First-principles data

Crystal & Space group & System & Theory & Density of states within about 0.4 eV of the Fermi level [states/eV per atom] \\
\hline
Pt-Ni-Ga compound PtNiGa & P$\bar{1}$ & - & r2SCAN & 0.499 \\
modified-fluorite RuO$_2$ & - & silicon atom occupying a ruthenium lattice site, 1 in every 8 substituted & r2SCAN & 0.559 \\
BaAu2GaAl & I-4m2 & neutral H interstitial, 25-atom cell & HSE03 & 0.430 \\
La-Ir-Al compound LaIrAl$_2$ & R3m & indium atom occupying an aluminum lattice site (site 2 of 2), 1 in every 16 substituted & MGGAC & 0.636 \\